According to optB88-vdW//rev-vdW-DF2, Mo(N(CH3)2)4 adsorbed on Mo(110) precovered with 11.4 H per nm² (1.75 nm² cell) (remark: the same calculation in rev-vdW-DF2 missed its lab check on clean surfaces; an adsorbed state may be short-lived) has a change in adsorption energy relative to the clean surface (positive = weaker binding) of 1.03 eV.

According to RPBE//rev-vdW-DF2, N2H4 adsorbed on Ir(111) precovered with 1.2 (MeCp) per nm² (1.61 nm² cell) (remark: the same calculation in rev-vdW-DF2 missed its lab check on clean surfaces; the clean surface's cell may differ in width) has a change in adsorption energy relative to the clean surface (positive = weaker binding) of 0.09 eV.

At the rev-vdW-DF2 level, H2 adsorbed on Ru(0001) precovered with 1.3 dmbd per nm² (1.59 nm² cell, dmbd: 2,3-dimethylbutadiene) (remark: this method missed its lab check on clean surfaces; it may split as it lands; the clean surface's cell may differ in width) shows a change in adsorption energy relative to the clean surface (positive = weaker binding) of 0.05 eV.

According to RPBE//rev-vdW-DF2, Rh(C2H4)2Cp adsorbed on Rh(111) precovered with 5.7 NH per nm² (1.57 nm² cell) (remark: the same calculation in rev-vdW-DF2 missed its lab check on clean surfaces; it binds differently on the clean surface) has a change in adsorption energy relative to the clean surface (positive = weaker binding) of -0.08 eV.

According to RPBE//rev-vdW-DF2, Al(Me-amd)(CH3) adsorbed on Al-terminated θ-CuAl2(001) precovered with 8.2 N per nm² (1.46 nm² cell, Me-amd: N,N'-dimethylacetamidinate) (remark: the same calculation in rev-vdW-DF2 missed its lab check on clean surfaces; the surface itself rearranges; the search may have missed a lower arrangement of the layer; may include a further rebuilding of the surface; it binds differently on the clean surface) has a change in adsorption energy relative to the clean surface (positive = weaker binding) of -0.17 eV.

At the RPBE//rev-vdW-DF2 level, SiH2Cl adsorbed on the O-precovered (12.1 nm⁻²), Si-terminated (112) surface of tetragonal MoSi2 (1.24 nm² cell) (remark: the same calculation in rev-vdW-DF2 missed its lab check on clean surfaces; the surface itself rearranges; an adsorbed state may be short-lived; the layer has a lower arrangement that the search missed; may include a further rebuilding of the surface) shows a change in adsorption energy relative to the clean surface (positive = weaker binding) of 0.83 eV.

At the optB88-vdW//rev-vdW-DF2 level, SiH4 on Si-precovered (8.8 nm⁻²), Si-terminated C54-TiSi2(111) (1.36 nm² cell) (remark: the same calculation in rev-vdW-DF2 missed its lab check on clean surfaces; a pose with a barely broken bond is lower; an adsorbed state may be short-lived) shows a change in adsorption energy relative to the clean surface (positive = weaker binding) of -0.03 eV.

According to r²SCAN+rVV10//rev-vdW-DF2, Ni(CO)4 on Al/Ni-terminated NiAl(110) in the presence of preadsorbed C2H5 (2.1 × 10¹⁴ cm⁻²) (0.94 nm² cell) (remark: the same calculation in rev-vdW-DF2 missed its lab check on clean surfaces; an adsorbed state may be short-lived; it binds differently on the clean surface) has a change in adsorption energy relative to the clean surface (positive = weaker binding) of -1.44 eV.

At the RPBE//rev-vdW-DF2 level, atomic H adsorbed on Si-terminated CoSi2(111) precovered with 1.3 Co(Cp) per nm² (1.49 nm² cell) (remark: the same calculation in rev-vdW-DF2 missed its lab check on clean surfaces; the clean surface's cell may differ in width) shows a change in adsorption energy relative to the clean surface (positive = weaker binding) of 0.09 eV.